Computed values

intermetallic SrCuIn2Sn [I4mm] / r²SCAN / D(E) averaged from about 0.2 eV below to about 0.2 eV above EF 0.241 states/eV per atom / orientationally averaged unscreened plasma frequency 4.584 eV / intraband plasma frequency ωp (E ∥ ab) 5.260 eV / c-axis Drude plasma frequency 2.773 eV / orientationally averaged ρλ figure of merit 22.29 10⁻¹⁶ Ω m² / product of resistivity and electron mean free path in the ab plane 17.35 10⁻¹⁶ Ω m²
CdZn3SeTe3 [Amm2] / Stillinger-Weber (force field) / mean atomic volume 28.2 Å³/atom
hafnon (HfSiO4) / HSE06+BSE / binding energy of the lowest Q = 0 exciton 0.999 eV / energy of the lowest optically active exciton 6.183 eV / real part of the complex refractive index at 589 nm with excitonic effects 2.025
CoPt5 [P-62m] / HSE06 (remark: doubtful: the run may have ended in a false, metastable or unconverged electronic or spin state) / total magnetic moment per atom 0.74 Bohr magnetons per atom
Mg4MnSe2Te3 [Imm2] / r2SCAN+rVV10 (remark: not the ground state) / E_form -1.08 eV atom⁻¹
intermetallic Ta8Ag [I4/mmm] / PET-OMat-S (machine-learned potential) / isotropic shear modulus μ (Hill approximation) 51.78 GPa / VRH Young's modulus 141.3 GPa / elastic modulus C11 224.1 GPa / elastic modulus C12 146.2 GPa / elastic modulus C13 149.5 GPa / elastic modulus C33 230.1 GPa
intermetallic Ag2Ir5 [I4/mmm] / PET-MAD-S 1.6 (machine-learned potential) / isotropic shear modulus μ (Hill approximation) 105.0 GPa / VRH Young's modulus 266.8 GPa / elastic modulus C11 408.5 GPa / elastic modulus C12 90.29 GPa / elastic modulus C13 126.1 GPa / elastic modulus C33 261.7 GPa
Sr8IrRu3 [Pm-3m] / HSE06 / E_form 0.45 eV atom⁻¹
YSF [Pnma] / PET-OMat-S+D3(BJ) (machine-learned potential) / mean κ_lat (T = 300 K) 6.313 W/m-K / average lattice thermal conductivity of the isotopically pure crystal at room temperature 6.321 W/m-K
SrAg6F8 [R-3], +3% uniaxial strain along [1-100], other dimensions held / r²SCAN / lowest zone-center optical phonon frequency (negative if imaginary) 30.39 cm-1
Ti3HfCN3 [I4mm] / SG4 / D(E) averaged from about 0.2 eV below to about 0.2 eV above EF 0.353 states/eV per atom
V3NbN4 (vanadium niobium nitride) [Pmm2] / PBEsol / E_form -1.31 eV atom⁻¹
Sc2O3 [Pbcn] / HSE06 / computed band gap Eg 5.40 eV; vs measured: Sc2O3 (Ia-3): band gap 5.7 eV
Cs2Ca2Br5Cl [Amm2] / evGW0@r2SCAN / computed band gap Eg 7.39 eV
IrPS [P213] / evGW0@r2SCAN / computed band gap Eg 2.25 eV
IrSiGe [Pmn21] / LDA (VWN) (remark: doubtful: it includes the strain energy of another functional's geometry) / mixing energy relative to IrGe2 and IrSi2 in the Pnnm structure -11.04 meV atom⁻¹
Ga5Al2As4Sb3 [R3m], (10-10)-plane biaxial strain: -0.5% / HISS / mean atomic volume 24.9 Å³/atom
ZrSnS2Se2 [P-3m1] / rVV10 / mean atomic volume 24.7 Å³/atom
rock-salt CaO [Fm-3m], +0.8% [110] uniaxial strain / HSE06 / computed direct band gap 5.706 eV; vs measured: unstrained CaO (NaCl structure, Fm-3m): smallest direct gap 6.88 eV (2 K, at X)
ordered Mo2Si0.25Ge0.75 [P422] / r²SCAN / lowest zone-center optical phonon frequency (negative if imaginary) 102.2 cm-1
intermetallic ZrCu2Al [P63/mmc] / MS0 / D(E) averaged from about 0.2 eV below to about 0.2 eV above EF 0.350 states/eV per atom
PtSnS2Te2 [P3m1] / HISS / computed band gap Eg 0.00 eV
intermetallic Nb6RuIr [Pm-3] / PET-OMAD-S (machine-learned potential) / isotropic shear modulus μ (Hill approximation) 79.60 GPa / VRH Young's modulus 210.7 GPa / ω_max(Γ) of the simulation cell 275.5 cm-1 / mixing energy relative to Nb3Ir and Nb3Ru in the Pm-3n structure -2.597 meV atom⁻¹ / Poisson's ratio νH in the Hill approximation 0.323 / longitudinal sound velocity vl (polycrystalline) 5.368 km/s
HfTe2 [P63mc], at 6 GPa / LDA (VWN) / D(E) averaged from about 0.2 eV below to about 0.2 eV above EF 0.332 states/eV per atom
ordered Mg0.5Cd0.5Sc [Fm-3m] / r²SCAN / e-ph coupling constant 0.215 / mean free path le of conduction electrons at room temperature 5.639 nm
YScO4 (yttrium scandium oxide) [Cm], at 6 gigapascals / PBEsol (remark: without LO-TO splitting) / maximum zone-center phonon frequency (no LO-TO splitting) 926 cm-1
BeZnCd2SeTe3 [Amm2] / MACE-MPA-0+D3(BJ) (machine-learned potential) / isotropic shear modulus μ (Hill approximation) 17.61 GPa / VRH Young's modulus 47.49 GPa / ω_max(Γ) of the simulation cell 475.6 cm-1 / mixing energy relative to Be2Cd2SeTe3 and Zn2Cd2SeTe3 in the Amm2 structure -7.390 meV atom⁻¹ / Poisson's ratio νH in the Hill approximation 0.348 / longitudinal sound velocity vl (polycrystalline) 3.679 km/s
InGaAlN3 (indium gallium aluminum nitride) [P3m1], at 10 gigapascals / HSE06 / computed direct band gap 2.136 eV
HfPtSSe3 [P3m1] / rVV10 / E_form -0.91 eV atom⁻¹
half-Heusler NbRuSb [F-43m], -1.2% biaxial strain in the (001) plane / PBEsol / elastic strain energy 5.206 meV atom⁻¹ / average of the two in-plane principal stresses (tension taken as positive) -3.499 GPa
intermetallic VTaMoRu [P4mm] / PBEsol / θD^el 406.8 K
NaTlAg2Te2 (sodium thallium silver telluride) [P-3m1] / WC / computed direct band gap 0.208 eV